## V2WPd12 in #87
PET-OMat-S (machine-learned potential) results
Debye temperature from elastic wave velocities: 328.1 K